DFT results

crystal, functional, result
cubic C (111)/ε-GaSe (0001), r²SCAN+rVV10, shortest distance across 2.39 Å
tetragonal Hf5Te4 (110)/α-SrTa2O6 (100), r²SCAN+rVV10, shortest distance across 2.10 Å; interface dipole 0.45 eV
P63/mmc Ti(0001) on R-3m YOF(0001), r²SCAN+rVV10, shortest distance across 2.10 Å; interface dipole 2.20 eV
D022 NbGa3 (001)/tetragonal WO3 (001), r²SCAN+rVV10, shortest distance across 1.99 Å; interface dipole -1.50 eV
cubic LaMg2 (100)/rhombohedral NaTmS2 (10-14), r²SCAN+rVV10, shortest distance across 2.77 Å; interface dipole 0.02 eV
I4/mcm W5Si3(110) on I-43d Th3Sb4(110), r²SCAN+rVV10, shortest distance across 2.65 Å; interface dipole 0.39 eV
cubic HfRu (110)/skutterudite IrSb3 (110), r²SCAN+rVV10, shortest distance across 2.55 Å
hexagonal Nb2AlC (0001)/tetragonal SnO (001), r²SCAN+rVV10, shortest distance across 2.78 Å; interface dipole 0.62 eV
cubic FeNi3 (110)/cubic HfO2 (110), r²SCAN+rVV10, shortest distance across 1.93 Å; interface dipole 1.06 eV
L10 NbIr (100)/post-perovskite CaPtO3 (010), r²SCAN+rVV10, shortest distance across 1.82 Å; interface dipole -2.71 eV
L21 Co2FeAl (111)/cubic K2SnCl6 (111), r²SCAN+rVV10, shortest distance across 2.37 Å; interface dipole 0.14 eV
cubic CoAl (110)/monoclinic AlGa3N4 (010) [wurtzite (11-20)], r²SCAN+rVV10, shortest distance across 2.00 Å; interface dipole 0.64 eV
tetragonal YSi2 (101)/chalcopyrite AgInTe2 (110), r²SCAN+rVV10, shortest distance across 2.49 Å; interface dipole -0.67 eV
MAX-phase Ti2AlN (0001)/triclinic HfZrO4 (001) [baddeleyite (001)], r²SCAN+rVV10, shortest distance across 2.01 Å; interface dipole 1.25 eV
P4/mmm Sr2Nb5O9(001) on Pnnm In4Se3(010), r²SCAN+rVV10, shortest distance across 2.52 Å; interface dipole -2.61 eV
NaCl-type TbTe (100)/cubic GaAs (110), r²SCAN+rVV10, shortest distance across 2.76 Å; interface dipole -0.98 eV
tetragonal TiH2 (101)/orthorhombic Ba2PdF6 (111), r²SCAN+rVV10, shortest distance across 1.87 Å; interface dipole 1.38 eV
orthorhombic AuSn4 (010)/orthorhombic FeSe2 (010), r²SCAN+rVV10, shortest distance across 2.54 Å; interface dipole -0.53 eV
tetragonal MnAl (001)/tetragonal Cu2CdSnS4 (001), r²SCAN+rVV10, shortest distance across 2.41 Å; interface dipole -1.05 eV
R32 Ni3S2(01-12) on Cc Cu2SiSe3(010), r²SCAN+rVV10, shortest distance across 2.22 Å; interface dipole -0.56 eV
tetragonal TiAl3 (112)/cubic AlAs (110), r²SCAN+rVV10, shortest distance across 2.54 Å; interface dipole -0.29 eV
P63/mmc Ta2AlC(0001) on C2/c ZrMo2O8(001), r²SCAN+rVV10, shortest distance across 2.00 Å; interface dipole -0.05 eV
anti-ThCr2Si2-type Gd2BiO2 (001)/orthorhombic BaNb2O6 (021), r²SCAN+rVV10, shortest distance across 2.18 Å; interface dipole 0.82 eV
hexagonal NbN (10-11)/hexagonal CdS (10-10), r²SCAN+rVV10, shortest distance across 2.41 Å; interface dipole -0.69 eV
Pm-3m Sr3SnO(100) on P42/nmc HfO2(001), r²SCAN+rVV10, shortest distance across 2.31 Å; interface dipole -1.25 eV
TaN (10-10) (P-6m2)/rock-salt NiO (100), r²SCAN+rVV10, shortest distance across 1.96 Å; interface dipole 1.31 eV
tetragonal Ta2Si (112)/rhombohedral Al4C3 (0001), r²SCAN+rVV10, shortest distance across 2.20 Å; interface dipole 0.88 eV
cubic SrTl (110)/rhombohedral Ga7Te10 (01-12), r²SCAN+rVV10, shortest distance across 2.79 Å; interface dipole -1.57 eV
orthorhombic ZrSi (010)/cubic SrTiO3 (100), r²SCAN+rVV10, shortest distance across 1.86 Å; interface dipole 0.41 eV
cubic HfO2 (111)/cubic SiC2N4 (111), r²SCAN+rVV10, shortest distance across 1.63 Å
monoclinic TaSb2 (001)/cubic AlAs (100), r²SCAN+rVV10, shortest distance across 2.60 Å; interface dipole -0.73 eV
hexagonal TaB2 (0001)/cubic CuBr (110), r²SCAN+rVV10, shortest distance across 2.53 Å; interface dipole -0.01 eV